Simulation summary

formula & case & method & remark & result \\
\hline
clean (100)-oriented TiN surface & reaction HfCl4 → HfCl3* + Cl* at a full inhibitor layer of butanal (bound by butanal → C4H7O* + ½ H2; 5.6 per nm²), A = 1.78 nm², P = 10 Pa & transition-state theory on optB88-vdW//r2SCAN+rVV10 & not checked against measurements; an unconfirmed saddle; other bonds change too; the product can fall back, so it assumes a further step that takes 1 s; with estimated vibrations & log10(r_net / s⁻¹) per site at 150 °C, competing reactions neglected 0.3; log10(r_net / s⁻¹) per site at 250 °C, competing reactions neglected -2.3; log10(r_net / s⁻¹) per site at 350 °C, competing reactions neglected -4.0 \\
amorphous Si3N4, surface groups: 4.3 NH2/nm² + 4.3 NH/nm² & reaction N-H* + MoO2(acac)2 → N-MoO2(acac)* + Hacac (MoO2(acac)2 = bis(acetylacetonato)dioxomolybdenum) at a full inhibitor layer of acetic acid (bound by AcOH + NH2* → C2H3O2* + NH3; 4.3 per nm²), A = 1.16 nm², P = 10 Pa & transition-state theory on rev-vdW-DF2//r2SCAN+rVV10 & not checked against measurements; an unconfirmed saddle; its edge-sharing tetrahedra may be unusually reactive; one patch of a glass that a learned potential made; the slab has a lower form; with estimated vibrations & log10(r_net / s⁻¹) per site at 150 °C, competing reactions neglected -18.2; log10(r_net / s⁻¹) per site at 250 °C, competing reactions neglected -15.5; log10(r_net / s⁻¹) per site at 350 °C, competing reactions neglected -13.7 \\
amorphous Al2O3 surface with an OH density of 7.2 nm⁻² & reaction O-H* + MoO2Cl2 → O-MoO2Cl* + HCl at a full inhibitor layer of ethanethiol (bound by EtSH + OH* → C2H5S* + H2O; 4.5 per nm²), A = 1.11 nm², P = 10 Pa & transition-state theory on rev-vdW-DF2//r2SCAN+rVV10 & not checked against measurements; an unconfirmed saddle; one patch of a glass that a learned potential made; the separated products may be too high; the slab has a lower form; with estimated vibrations & log10(r_net / s⁻¹) per site at 250 °C, competing reactions neglected -8.2; log10(r_net / s⁻¹) per site at 400 °C, competing reactions neglected -6.7; log10(r_net / s⁻¹) per site at 550 °C, competing reactions neglected -5.8 \\
clean W(110) surface & reaction [C4H7O]* + Ru(EtCp)2 → EtCp* + [C4H7O]Ru(EtCp)* (Ru(EtCp)2 = bis(ethylcyclopentadienyl)ruthenium) at a full inhibitor layer of butanal (bound by butanal → C4H7O* + ½ H2; 4.0 per nm²), A = 1.48 nm², P = 10 Pa & transition-state theory on r2SCAN+rVV10 & not checked against measurements; from a constrained structure, not a true saddle; the final products' energy is unknown; with estimated vibrations & log10(r_net / s⁻¹) per site at 150 °C, competing reactions neglected -57.6; log10(r_net / s⁻¹) per site at 250 °C, competing reactions neglected -46.9; log10(r_net / s⁻¹) per site at 350 °C, competing reactions neglected -39.7 \\
clean Ru(0001) surface & reaction Ru(tmm)(CO)3 → C7H5O3Ru* + H* (by C-H scission; Ru(tmm)(CO)3 = tricarbonyl(trimethylenemethane)ruthenium) at a full inhibitor layer of acetylacetone (enol) (bound by Hacac → C5H7O2* + ½ H2; 2.5 per nm²), A = 1.57 nm², P = 10 Pa & transition-state theory on optB88-vdW//r2SCAN+rVV10 & not checked against measurements; assumes that the H is carried off; with estimated vibrations & log10(r_net / s⁻¹) per site at 150 °C, competing reactions neglected -16.1; log10(r_net / s⁻¹) per site at 250 °C, competing reactions neglected -13.3; log10(r_net / s⁻¹) per site at 350 °C, competing reactions neglected -11.3 \\
clean Cu(111) surface & reaction [C2H3O2]* + Hf(NMe2)4 → NMe2* + [C2H3O2]Hf(NMe2)3* (Hf(NMe2)4 = tetrakis(dimethylamido)hafnium) at a full inhibitor layer of acetic acid (bound by AcOH → C2H3O2* + ½ H2; 6.7 per nm²), A = 1.48 nm², P = 10 Pa & transition-state theory on r2SCAN+rVV10 & not checked against measurements; a lower path may exist; from a constrained structure, not a true saddle; the final products' energy is unknown; with estimated vibrations & log10(r_net / s⁻¹) per site at 150 °C, competing reactions neglected -32.8; log10(r_net / s⁻¹) per site at 250 °C, competing reactions neglected -27.5; log10(r_net / s⁻¹) per site at 350 °C, competing reactions neglected -24.0 \\
amorphous SiO2 with 4.1 OH per nm² & reaction [C4H12NSi]* + Ru(acac)2(CO)2 → [C4H12NSi]Ru(acac)2(CO)* + CO (Ru(acac)2(CO)2 = bis(acetylacetonato)dicarbonylruthenium) at a full inhibitor layer of bis(dimethylamino)dimethylsilane (bound by SiMe2(NMe2)2 + H* → SiC4H12N* + C2H7N; 2.1 per nm²), less one molecule per cell,, 1.45 nm² cell, gas at 10 Pa & transition-state theory on ωB97M-V//r2SCAN+rVV10 & not checked against measurements; one patch of a glass that a learned potential made; the reference layer relaxed to a lower form; the slab has a lower form; with estimated vibrations & log10(r_net / s⁻¹) per site at 150 °C, competing reactions neglected -14.0; log10(r_net / s⁻¹) per site at 250 °C, competing reactions neglected -11.8; log10(r_net / s⁻¹) per site at 350 °C, competing reactions neglected -10.4 \\
clean amorphous HfO2 & reaction HfCl4 → HfCl3* + Cl*, A = 1.19 nm², P = 10 Pa & transition-state theory on HSE06-D3(BJ)//r2SCAN+rVV10 & r2SCAN+rVV10 missed its lab check on sticking probabilities; an unconfirmed saddle; one patch of a glass that a learned potential made; other bonds change too; the adsorbed molecule has a nearly broken bond; the product can fall back, so it assumes a further step that takes 1 s; with estimated vibrations & log10(r_net / s⁻¹) per site at 150 °C, competing reactions neglected 3.4; log10(r_net / s⁻¹) per site at 250 °C, competing reactions neglected 2.8; log10(r_net / s⁻¹) per site at 350 °C, competing reactions neglected 2.4; log10(r_net / s⁻¹) per site at 450 °C, competing reactions neglected 2.0 \\
hydroxylated m-ZrO2(-111), bridging OH coverage 4.5 nm⁻² & reaction O-[C5H13O2Si]* + MoO2Cl2 → O-MoOCl2(O[C5H13O2Si])* at a full inhibitor layer of trimethoxy(propyl)silane (bound by Si(nPr)(OMe)3 + H* → SiC5H13O2* + CH4O; 2.3 per nm²), A = 1.33 nm², P = 10 Pa & transition-state theory on optB88-vdW//r2SCAN+rVV10 & not checked against measurements; from a constrained structure, not a true saddle; other bonds change too; the product can fall back, so it assumes a further step that takes 1 s; the true top may be higher; with estimated vibrations & log10(r_net / s⁻¹) per site at 250 °C, competing reactions neglected -11.5; log10(r_net / s⁻¹) per site at 400 °C, competing reactions neglected -12.2; log10(r_net / s⁻¹) per site at 550 °C, competing reactions neglected -12.7 \\
clean Mo(110) surface & reaction Mo(C6H6)2 → C12H11Mo* + H* (by C-H scission) at a full inhibitor layer of bis(dimethylamino)dimethylsilane (bound by SiMe2(NMe2)2 → SiC6H17N2* + ½ H2; 2.0 per nm²), less one molecule per cell,, A = 1.54 nm², P = 10 Pa & transition-state theory on rev-vdW-DF2//r2SCAN+rVV10 & not checked against measurements; a structure isn't fully relaxed; an unconfirmed saddle; assumes that the H is carried off; its electronic state is in doubt; the inhibitors move aside, over an unknown barrier; with estimated vibrations & log10(r_net / s⁻¹) per site at 150 °C, competing reactions neglected 4.2; log10(r_net / s⁻¹) per site at 250 °C, competing reactions neglected 4.2; log10(r_net / s⁻¹) per site at 350 °C, competing reactions neglected 4.1 \\
amorphous Ta2O5 surface with an OH density of 4.7 nm⁻² & reaction [C2H5O]* + Ru(tmm)(CO)3 → [C2H5O]Ru(tmm)(CO)2* + CO (Ru(tmm)(CO)3 = tricarbonyl(trimethylenemethane)ruthenium) at a full inhibitor layer of ethanol (bound by EtOH + OH* → C2H5O* + H2O; 4.7 per nm²), A = 1.27 nm², P = 10 Pa & transition-state theory on rev-vdW-DF2//r2SCAN+rVV10 & not checked against measurements; from a constrained structure, not a true saddle; one patch of a glass that a learned potential made; the slab has a lower form; the true top may be higher; with estimated vibrations & log10(r_net / s⁻¹) per site at 150 °C, competing reactions neglected -22.8; log10(r_net / s⁻¹) per site at 250 °C, competing reactions neglected -18.6; log10(r_net / s⁻¹) per site at 350 °C, competing reactions neglected -15.7 \\
model native oxide of Cu: Cu2O(100), bridging OH coverage 5.6 per nm² & reaction C4H9S* + H2 → BuSH + H* at a full inhibitor layer of butanethiol (bound by BuSH + OH* → C4H9S* + H2O; 5.6 per nm²), A = 1.43 nm², P = 10 Pa & transition-state theory on optB88-vdW//r2SCAN+rVV10 & r2SCAN+rVV10 missed its lab check on layers' densities and losses; a higher saddle may lie on the way & log10(r_net / s⁻¹) per site at 150 °C, competing reactions neglected -18.0; log10(r_net / s⁻¹) per site at 250 °C, competing reactions neglected -14.0; log10(r_net / s⁻¹) per site at 350 °C, competing reactions neglected -11.2; log10(r_net / s⁻¹) per site at 450 °C, competing reactions neglected -9.2 \\